crystal, case, functional, remark, IAO-derived net atomic charge q(In) in the ground state [e]
non-crystalline Al2O3 layer over a non-crystalline In3GaZn2O8 underlayer, In atom (bonded to 4 O at 2.08 to 2.12 Å; 4.0 Å from the defect's centre; 0.8 Å into the amorphous Al2O3 from the interface) at an O vacancy with added H (charge +3; 2.2 Å into the amorphous In3GaZn2O8 from the interface) in a stack, HSE, one small model of the interface; includes a wider rearrangement of the stack; atoms move off their sites; the passivant doesn't stay bonded at the defect, 1.35
non-crystalline SiO2 layer over a non-crystalline InGaZnO4 underlayer, In atom (bonded to 5 O at 2.02 to 2.25 Å; 2.6 Å from the defect's centre; 1.0 Å into the amorphous InGaZnO4 from the interface) at an O vacancy with added H (charge +2; spin moment 1 μB; 1.4 Å into the amorphous InGaZnO4 from the interface) in a stack, HSE, one small model of the interface; includes a wider rearrangement of the stack; atoms move off their sites; the passivant doesn't stay bonded at the defect, 1.27
non-crystalline HfO2 layer over a non-crystalline InGa3Zn2O8 underlayer, In atom (bonded to 3 O at 2.08 to 2.16 Å and 1 N at 2.16 Å; bonded to the added N; 6.0 Å into the amorphous InGa3Zn2O8 from the interface) at an O vacancy with added N (charge -1; 6.2 Å into the amorphous InGa3Zn2O8 from the interface) in a stack, HSE, one small model of the interface; includes a wider rearrangement of the stack, 1.16
non-crystalline Al2O3 layer over a non-crystalline InGaZn4O7 underlayer, In atom (bonded to 6 O at 2.11 to 2.28 Å; 3.4 Å into the amorphous InGaZn4O7 from the interface) in a stack, HSE, one small model of the interface, 1.14